Simulation summary

DFT-r2SCAN run on TaO2 (space group I41/a), +3% shear strain between [110] and [001] (remark: without LO-TO splitting) finished: highest optical phonon frequency at Γ = 793 1/cm
PET-OMat-S (machine-learned potential) run on Mo3IrN (space group Pm-3m) (remark: without LO-TO splitting) finished: highest optical phonon frequency at Γ = 630 1/cm